According to PBEsol on HSE06 geometries, a S–Sr defect pair (S$_{\mathrm{O}}$–Sr$_{\mathrm{Hf}}$) in monoclinic HfO$_2$ (charge -1, spin 1/2, on the O site with 3 Hf at a mean 2.08 Å, about C1 symmetry, nucleus: Hf with 6 O at 2.02 to 2.21 Å and 1 S at 2.49 Å, 2.49 Å from the atom with the most spin) (remark: this charge is never the stable one) has a net unpaired spin inside the atomic Voronoi polyhedron of 0.004 electrons.